Calculations on the gas-phase ion-pair formation e⁻ + ZnEtBr → ZnBr⁻ + C2H5⁺ + e⁻ with r²SCAN-D4//ωB97X-D3(BJ) (remark: not checked against measurements) yield a reaction threshold energy from thermochemistry at 0 K of 8.84 eV.
Calculations on the gas-phase dissociative ionization e⁻ + Ge(CH2SiMe3)Cl3 → Ge(CH2SiMe3)Cl2 + Cl⁺ + 2 e⁻ with r²SCAN-D4//ωB97X-D3(BJ) (remark: not checked against measurements) yield a reaction threshold energy from thermochemistry at 0 K of 16.93 eV.
Calculations on the gas-phase dissociative ionization e⁻ + Hf(MeCp)2Me(OMe) → Hf(MeCp)2Me⁺ + OCH3 + 2 e⁻ with r²SCAN-D4//ωB97X-D3(BJ) (remark: not checked against measurements) yield a reaction threshold energy from thermochemistry at 0 K of 9.97 eV.
With B2GP-PLYP-D3(BJ)//ωB97X-D3(BJ), we obtain for Br-atom loss on electron ionization of gaseous SBr2 (products: SBr⁺ + Br + 2 e⁻) (remark: not checked against measurements) a reaction threshold energy from thermochemistry at 0 K of 11.28 eV.
Calculations on the gas-phase ion-pair formation e⁻ + IrCp(py) → IrCp⁻ + pyridine⁺ + e⁻ (py: pyridine) with PBE0-D3(BJ)//ωB97X-D3(BJ) (remark: not checked against measurements) yield a reaction threshold energy from thermochemistry at 0 K of 11.45 eV.
Calculations on dissociative electron ionization of gaseous Pd(allyl) to Pd⁺, an allyl radical and 2 electrons with B2GP-PLYP-D3(BJ)//ωB97X-D3(BJ) (remark: not checked against measurements) yield a reaction threshold energy from thermochemistry at 0 K of 10.09 eV.
Calculations on the gas-phase ion-pair formation e⁻ + RuBr2(CO)4 → RuBr(CO)4⁺ + Br⁻ + e⁻ with B2GP-PLYP-D3(BJ)//ωB97X-D3(BJ) (remark: not checked against measurements) yield a reaction threshold energy from thermochemistry at 0 K of 7.04 eV.
Calculations on dissociative electron attachment to gas-phase NH3 yielding H⁻ and NH2 with ωB97M-V//ωB97X-D3(BJ) (remark: not checked against measurements) yield a reaction threshold energy from thermochemistry at 0 K of 3.78 eV.
Calculations on the gas-phase dissociative ionization e⁻ + TiCpBr3 → TiCpBr2 + Br⁺ + 2 e⁻ with ωB97M-V//ωB97X-D3(BJ) (remark: not checked against measurements; far from the other functionals) yield a reaction threshold energy from thermochemistry at 0 K of 14.35 eV.
With B2GP-PLYP-D3(BJ)//ωB97X-D3(BJ), we obtain for the gas-phase dissociative ionization e⁻ + SbCl → Sb⁺ + Cl + 2 e⁻ (remark: not checked against measurements; an atom's spin-orbit lowering may be too small) a reaction threshold energy from thermochemistry at 0 K of 11.68 eV.
With r²SCAN-D4//ωB97X-D3(BJ), we obtain for the appearance of F⁺ from gaseous IrF3Cl under electron impact (co-products: IrF2Cl + 2 e⁻) (remark: not checked against measurements) a reaction threshold energy from thermochemistry at 0 K of 21.47 eV.
With ωB97M-V//ωB97X-D3(BJ), we obtain for the electron-impact fragmentation of MoCl3(NH2) gas into the cation MoCl2(NH2)⁺ and the atomic anion Cl⁻ (remark: not checked against measurements) a reaction threshold energy from thermochemistry at 0 K of 8.06 eV.
Calculations on the gas-phase EI fragmentation SiF2(OSiH3) + e⁻ → [SiH3O]⁺ (rearrangement ion) + SiF2 + 2e⁻ with r²SCAN-D4//ωB97X-D3(BJ) (remark: not checked against measurements) yield a reaction threshold energy from thermochemistry at 0 K of 10.16 eV.
Calculations on the gas-phase dissociative ionization e⁻ + PtMe2 → PtMe + CH3⁺ + 2 e⁻ with CCSD(T)//ωB97X-D3(BJ) (remark: not checked against measurements; includes a large, rough spin-orbit shift) yield a reaction threshold energy from thermochemistry at 0 K of 12.59 eV.
With B2GP-PLYP-D3(BJ)//ωB97X-D3(BJ), we obtain for the appearance of O⁺ from gaseous FCO under electron impact (co-products: CF + 2 e⁻) (remark: not checked against measurements) a reaction threshold energy from thermochemistry at 0 K of 20.50 eV.
With B2GP-PLYP-D3(BJ)//ωB97X-D3(BJ), we obtain for the gas-phase dissociative ionization e⁻ + NsBu2 → CH3CH2CH(CH3)N⁺ (rearranged) + CH3CHCH2CH3 + 2 e⁻ (parent molecule: di-sec-butylaminyl radical) (remark: not checked against measurements) a reaction threshold energy from thermochemistry at 0 K of 9.26 eV.
Calculations on the electron-impact fragmentation of POCl gas into the cation PCl⁺ and the atomic anion O⁻ with r²SCAN-D4//ωB97X-D3(BJ) (remark: not checked against measurements) yield a reaction threshold energy from thermochemistry at 0 K of 14.25 eV.
Calculations on the H⁻ + PH(CF3)⁺ (rearranged) ion-pair channel of gas-phase PH2(CF3) under electron impact with r²SCAN-D4//ωB97X-D3(BJ) (remark: not checked against measurements) yield a reaction threshold energy from thermochemistry at 0 K of 11.03 eV.
With PBE0-D3(BJ)//ωB97X-D3(BJ), we obtain for dissociative electron attachment to gas-phase IrF2(OH) yielding F⁻ and IrF(OH) (remark: not checked against measurements) a reaction threshold energy from thermochemistry at 0 K of 0.22 eV.
With B2GP-PLYP-D3(BJ)//ωB97X-D3(BJ), we obtain for the gas-phase dissociative electron attachment e⁻ + Ni(PF3)2 → Ni(PF3)⁻ + PF3 (remark: not checked against measurements) a reaction threshold energy from thermochemistry at 0 K of 0.78 eV.
With ωB97M-V//ωB97X-D3(BJ), we obtain for the gas-phase dissociative ionization e⁻ + TaF3Cl → TaF2Cl + F⁺ + 2 e⁻ (remark: not checked against measurements) a reaction threshold energy from thermochemistry at 0 K of 23.14 eV.
With r²SCAN-D4//ωB97X-D3(BJ), we obtain for the gas-phase dissociative electron attachment e⁻ + SiMe3(NCO) → SiMe3⁻ + NCO (remark: not checked against measurements) a reaction threshold energy from thermochemistry at 0 K of 4.46 eV.
Calculations on the gas-phase dissociative electron attachment e⁻ + InMe(hfac) → InMe⁻ + hfac (hfac: hexafluoroacetylacetonato) with PBE0-D3(BJ)//ωB97X-D3(BJ) (remark: not checked against measurements) yield a reaction threshold energy from thermochemistry at 0 K of 2.51 eV.
With r²SCAN-D4//ωB97X-D3(BJ), we obtain for electron ionization of gaseous BiCl with loss of a neutral chlorine atom to leave Bi⁺ + 2e⁻ (remark: not checked against measurements; an atom's spin-orbit lowering may be too small) a reaction threshold energy from thermochemistry at 0 K of 10.64 eV.
With CCSD(T)//ωB97X-D3(BJ), we obtain for the gas-phase dissociative electron attachment e⁻ + IrMeF3 → IrMeF2⁻ + F (remark: not checked against measurements; a ground state's spin is unsure) a reaction threshold energy from thermochemistry at 0 K of 0.39 eV.
With CCSD(T)//ωB97X-D3(BJ), we obtain for the electron-impact fragmentation of PdOF gas into the cation PdO⁺ and the atomic anion F⁻ (remark: not checked against measurements) a reaction threshold energy from thermochemistry at 0 K of 9.37 eV.
Calculations on the electron-impact fragmentation of TiFCl3 gas into the cation TiFCl2⁺ and the atomic anion Cl⁻ with ωB97M-V//ωB97X-D3(BJ) (remark: not checked against measurements) yield a reaction threshold energy from thermochemistry at 0 K of 9.38 eV.
With B2GP-PLYP-D3(BJ)//ωB97X-D3(BJ), we obtain for the gas-phase ion-pair formation e⁻ + acnac → CH3NCCHC(O)CH3⁺ + CH3⁻ + e⁻ (parent molecule: the neutral radical of the 4-methylamino-3-penten-2-onato ligand) (remark: not checked against measurements) a reaction threshold energy from thermochemistry at 0 K of 9.52 eV.
With r²SCAN-D4//ωB97X-D3(BJ), we obtain for the appearance of Cl⁺ from gaseous AlCl(OH)2 under electron impact (co-products: Al(OH)2 + 2 e⁻) (remark: not checked against measurements) a reaction threshold energy from thermochemistry at 0 K of 18.03 eV.
With PBE0-D3(BJ)//ωB97X-D3(BJ), we obtain for the gas-phase dissociative electron attachment e⁻ + Ge(dmamp) → Ge + dmamp⁻ (dmamp: 1-dimethylamino-2-methyl-2-propoxo) (remark: not checked against measurements; an atom's spin-orbit lowering may be too small) a reaction threshold energy from thermochemistry at 0 K of 2.41 eV.
With ωB97M-V//ωB97X-D3(BJ), we obtain for the gas-phase dissociative electron attachment e⁻ + GaMe2(NEt2) → GaMe(NEt2) + CH3⁻ (remark: not checked against measurements) a reaction threshold energy from thermochemistry at 0 K of 3.25 eV.
Calculations on the gas-phase dissociative ionization e⁻ + BH3(NMe3) → BH3⁺ + NMe3 + 2 e⁻ with r²SCAN-D4//ωB97X-D3(BJ) (remark: not checked against measurements) yield a reaction threshold energy from thermochemistry at 0 K of 13.28 eV.